Rh(EtCp) adsorbed on Rh(111)
functional: r2SCAN+rVV10//rev-vdW-DF2
remark: the same calculation in rev-vdW-DF2 missed its lab check; the slab's lower magnetic state isn't used
formation energy (reference species: Rh(s), CH4(g), H2(g)): 6.61 eV

TiN(100) slab, initially bare, with Br surface coverage of 2.8 atoms per square nanometre, reaction 1/2 Br2(g) → Br(surface), A = 0.71 nm² per surface cell
functional: rev-vdW-DF2//r2SCAN+rVV10
remark: not checked against measurements
mean energy of reaction for building up this coverage from zero: -2.08 eV
average reaction energy from 1.4 per nm² to this coverage: -1.97 eV

hydroxyl-covered hexagonal La2O3(0001) (OH coverage 10.0 nm⁻²), (dimethylamino)trimethylsilane adsorbed, supercell area 1.20 nm², p_gas = 10 Pa
functional: transition-state theory on rev-vdW-DF2//r2SCAN+rVV10
remark: not checked against measurements; the slab has a lower form; the surface has many forms, and lower ones may exist
log10 of the fractional coverage of physisorbed or chemisorbed intact molecules in equilibrium with the gas at 250 °C, not counting reactions: -8.3

bare W(110), reaction MoF6 → MoF5* + F* at a full inhibitor layer of aniline (bound by aniline → C6H6N* + ½ H2; 2.0 per nm²), 1.48 nm² cell
functional: optB88-vdW//r2SCAN+rVV10
remark: not checked against measurements; other bonds change too
ΔEr for forming the adsorbed products from the non-interacting reactants: -4.51 eV

surface decomposition of SiClI* to SiCl* + I* on the Si termination of tetragonal-phase MoSi2(112)
functional: harmonic transition-state theory on rev-vdW-DF2
remark: this method missed its lab check on barriers
log10 of the forward rate coefficient in s⁻¹ at 200 °C: 11.7
log10 of the forward rate coefficient in s⁻¹ at 300 °C: 11.8
log10 of the forward rate coefficient in s⁻¹ at 400 °C: 11.9

a-InGaZnO (In:Ga:Zn = 1:1:4), O atom (neighbours Ga at 1.86 Å (which has 4 O), Zn at 1.90 Å (4 O), Zn at 1.96 Å (4 O), Zn at 2.09 Å (5 O)), pristine, quenched model 1
functional: r2SCAN ΔSCF
remark: not checked against measurements; a learned potential made the glass
core-electron binding energy shift ΔCEBE of O 1s from the O mean in the defect-free film: 0.12 eV

GaN (gallium nitride), Co incorporated on the Ga sublattice (Co_Ga), most favourable atomic arrangement for each defect charge
functional: DD-r2SCAN
remark: not checked against measurements
minimum principal component of the elastic dipole tensor for q = 0 (positive = expansive): -0.5 eV
P2 (q = 0), elastic dipole tensor eigenvalue with P1 ≤ P2 ≤ P3 (positive for expansion): -0.3 eV
largest principal value of the elastic dipole tensor in charge state 0 (positive for lattice expansion): 1.1 eV

non-crystalline In-Ga oxide of metal composition In:Ga = 1:1, In atom (bonded to 6 O; 3.89 Å from the defect) at an O vacancy (charge 0; the missing O was bonded to 3 In and 1 Ga; nearest metals Ga at 1.8 Å, In at 1.8 Å, In at 2.2 Å, In at 2.5 Å and Ga at 3.3 Å)
functional: r²SCAN
remark: not checked against measurements; a learned potential made the glass; with the core hole its sign may differ
initial-state In 1s core-level binding energy shift relative to the In average in the defect-free film: 0.11 eV
In 1s binding energy shift in the initial-state approximation, relative to the same atom without the defect: 0.17 eV

cleavage of the Si–N bond by aqueous F⁻ in the Si(OH)3-NHSi(CH3)3 cluster model of SiCN, associative pathway, 3 additional explicit waters, etchant concentration 1 mol/L
functional: ωB97M-V/SMD//B3LYP-D4
remark: this method missed its lab check
ΔE_elec of the adduct intermediate Int3 vs. separated reactants: -38.5 kJ mol⁻¹
electronic energy ΔE of transition state 4 (Si–N bond rupture) referenced to the free reactants: -28.1 kJ mol⁻¹
ΔEel(separated reactants → product complex): -75.5 kJ mol⁻¹

cyclo[CH2CH2CH2CHCH] adsorbed on Si-terminated Mo5Si3(110)
functional: detailed balance with unit sticking on r2SCAN+rVV10//rev-vdW-DF2
remark: the same calculation in rev-vdW-DF2 missed its lab check on binding energies
log10 of the thermal desorption rate constant k_des in s⁻¹ at 200 °C: 0.8
log10 of the thermal desorption rate constant k_des in s⁻¹ at 300 °C: 3.8
log10 of the thermal desorption rate constant k_des in s⁻¹ at 400 °C: 5.9

aqueous cleavage of the Si-Si bond of Si(SiH3)(NH2)(OH)-SiH3 (a cluster model of silicon with nitrogen) by OH⁻, associative pathway, 3 additional explicit waters, etchant concentration 1 mol/L
functional: r2SCAN-D4/SMD//B3LYP-D4
remark: this method missed its lab check
reactant-complex free energy at 25 °C, referenced to the free reactants: -15.4 kJ mol⁻¹
G(TS1) − G(separated reactants) for Si–O formation at 25 °C: 36.2 kJ mol⁻¹
relative Gibbs energy of intermediate 1 (adduct, 25 °C, separated reactants = 0): 9.2 kJ mol⁻¹
Gibbs energy change from the separated reactants to transition state 2 (Si–Si bond scission) at 25 °C: 16.1 kJ mol⁻¹
free energy of intermediate 2, with the bond cleaved and a new group on the centre, relative to the isolated reactants at 25 °C: -15.7 kJ mol⁻¹
ΔG‡ for H transfer via TS3 measured from the separated reactants at 25 °C: -17.8 kJ mol⁻¹

amorphous Al2O3 with 7.2 OH per nm², H2 adsorbed on a full inhibitor layer of 1,2,4-triazole (bound by triazole + OH* → C2H2N3* + H2O; 2.7 per nm²), 1.11 nm² cell
functional: optB88-vdW//r2SCAN+rVV10
remark: r2SCAN+rVV10 missed its lab check on layers' densities and losses; one patch of a glass that a learned potential made; the slab has a lower form
ΔE_ads for the molecularly adsorbed state (negative = stable): -0.07 eV